Calculated properties

Compound & Symmetry & Case & Theory & Remark & Heat of solution of iridium (references: bulk Ir, N$_{2}$) [eV] \\
\hline
Nb$_{4}$N$_{3}$ & I4/mmm & Ir$_{N}$, the lowest of the inequivalent sites & optB86b-vdW on r²SCAN geometries & not checked against measurements & 7.03 \\